Computed values

InSc2S in R-3m, #166, ε_[1-100] = +3%, uniaxial | r2SCAN+D3(BJ)-ATM | DOS within ~0.2 eV of EF: 0.481 states/eV per atom | average electron speed at the Fermi level: 4.016 10⁵ m/s | total energy per atom referenced to zero strain: 5.463 meV/atom | uniaxial stress σ (positive in tension): 2.799 GPa
V2NdBaO5 in P4/mmm, #123, fixed BaNdMn2O5 cell | PBEsol+SOC | largest local magnetic moment (spin contribution): 2.921 μB | maximum absolute m_orb over all atomic sites: 1.816 μB
HgLi2GeS2Se2 in Fmm2, #42, fixed Li2HgSiS2Se2 cell | hybrid DFT (HSE06) | K0: 44 GPa
V3Al in P63/mmc | r2SCAN+rVV10 (remark: doubtful: the average over energy may be far from the value at the Fermi level itself, and can even change the other way) | DOS within ~0.2 eV of EF: 1.325 states/eV per atom